DFT results

pristine ruthenium (0001) substrate, surface Ru atom (bonded to H and 9 Ru; level with the adsorbate-free surface's top heavy atom) beside the adsorbed product of the step SiMe3(NMe2) → SiMe3* + NMe2*, at a coverage of 0.99/nm² by r2SCAN ΔSCF on r2SCAN+rVV10 geometries (remark: its lab check passed, but had no case like this; the product may have lower forms) → Ru 3d5/2 core-level binding energy (CLBE, Fermi-level reference, aligned to one measured peak) 279.66 eV, E_B(Ru 3d5/2) − E_B(substrate Ru 3d5/2) -0.34 eV, Ru 3d5/2 CLS in the initial-state approximation, relative to the substrate peak -0.29 eV, Ru 3d5/2 XPS shift due to final-state effects, measured from the substrate's own peak -0.05 eV